low-density a-InGaZnO$_4$ model with ρ = 5.24 g·cm⁻³, O atom (bonded to 3 In and 1 Zn at 2.02 to 2.22 Å), pristine structure from quench run 2 by LAK on r²SCAN geometries (remark: such values missed their lab check; a learned potential made the glass) → ¹⁷O QCC (C_Q) 1.80 MHz